| formula | symmetry | system | method | remark | result |
|---|---|---|---|---|---|
| monoclinic Ag1 F4 Li2 | C2/c | - | r²SCAN | - | enthalpy of formation -2.36 eV atom⁻¹ |
| cubic Li1 Pt1 Zn3(100) surface | P2_13 | - | r²SCAN | - | E_vac − EF 3.53 eV |
| tetragonal As4 Nb5 | I4/m | - | r²SCAN | - | bulk modulus B 117 GPa |
| cubic Br6 K1 Rb2 Sb1 | Fm-3m | - | r²SCAN | - | volumetric mass density 3.33 g/cm^3; energy above the convex hull of competing phases 66 meV atom⁻¹; crystal binding energy relative to isolated atoms 2.73 eV atom⁻¹ |
| orthorhombic Al1 Cr1 Mg1 S4 | Imma | - | HSE | - | computed bandgap energy 2.79 eV |
| α-GdB3O6 | - | - | r²SCAN | the magnetic order is undecided | site magnetic moment (max.) 6.88 μB; μ0M 0.83 T; energy of the lowest non-ferromagnetic order relative to the ferromagnetic state 0.0 meV per magnetic atom |
| cubic Ba2 O6 Te1 Zn1 | Fm-3m | - | r²SCAN | - | elastic shear modulus 60 GPa; E 156 GPa |
| tetragonal ordered Ge0.25Si0.75 | P-4m2 | - | r²SCAN | - | enthalpy of formation 0.01 eV atom⁻¹ |
| Sc3RhC4 | C2/m | - | r²SCAN | - | magnetic moment 0.00 μB per atom |
| monoclinic Co6 Fe1 | C2/m | - | r²SCAN | - | mean atomic volume 11.1 Å3/atom |
| SrB2S4 | P21/c | - | HSE | - | computed bandgap energy 3.82 eV |
| anti-K2NiF4-type Ca4P2O | - | - | r2SCAN+rVV10 | - | enthalpy of formation -1.93 eV atom⁻¹ |
| orthorhombic As1 Ge1 P1 Zn1(211) surface | I2_12_12_1 | - | r²SCAN | - | surface energy σ 0.85 J/m^2 |
| rhombohedral Cd1 Ga4 P4 S1 | R3m | - | r²SCAN | - | mean atomic volume 21.1 Å3/atom |
| TiMn6Al5 | Immm | - | r2SCAN+DMFT at 600 K with a fixed double counting, paramagnetic | - | charge gap of the paramagnetic DMFT solution 0.0 eV; highest DMFT-calculated instantaneous local moment along the quantization axis 2.72 μB; largest long-lived local moment along one axis in paramagnetic DMFT 2.17 μB |
| triclinic As1 Se2 Te1 | P1 | - | optB86b-vdW | - | magnetic moment 0.00 μB per atom |
| hexagonal In3 Mg1 Zr5 | P6_3/mcm | temperature: 1600, phases: both | r²SCAN | - | AIMD crystal volume at 1600 K 23.55 Å3/atom |
| hexagonal Al2 Ca1 O4 | P6_322 | - | DD-RSH-CAM | - | computed DD-RSH-CAM Eg(min. direct) − Eg(fundamental) 0.27 eV |
| orthorhombic Ca1 O5 V2 | Pmmn | - | G₀W₀@HSE06 | - | minimum spin-conserving direct band gap (HSE06+G0W0) 4.00 eV; CBM exchange splitting (G0W0, HSE06 starting point) 0.00 eV; bandgap from single-shot GW on top of HSE06 4.00 eV; exchange splitting of the valence band maximum from G0W0 on top of HSE06 0.00 eV |
| RbScO2 | P63/mmc | - | AFQMC on cohesion (against r2SCAN) | - | ΔE_coh (AFQMC − DFT) -0.04 eV atom⁻¹ |
| SrSn3 | I4/mmm | - | r²SCAN | - | bulk modulus B 42 GPa |
| Li2Fe(CO3)2 | P21/c | - | HSE | - | mean atomic volume 12.9 Å3/atom |
| TiAg3 | P4/nmm | - | r²SCAN | - | elastic shear modulus 36 GPa; E 97 GPa |
| BiScO3 | R3c | - | r2SCAN+rVV10 | - | elastic shear modulus 44 GPa; E 116 GPa |